Simulation summary

formula; space group; system; functional; E_strained − E_unstrained [meV per atom]; average in-plane normal stress (+ tensile, − compressive) [GPa]
Fe6BSi2; P-62m, #189; (0001) in-plane biaxial strain of -1.5%; PET-OMat-S (machine-learned potential); 4.552; -4.336